{"formula": "Zn2Ag2Ca3P4", "sg": "P-3m1", "xc": "r2SCAN+rVV10", "total magnetic moment per atom [μB/atom]": 0.00}